Computed values

Crystal, Symmetry, Method, Calculated Eg (direct) [eV]
Zn5S3Te2, R3m, HISS+SOC, 1.199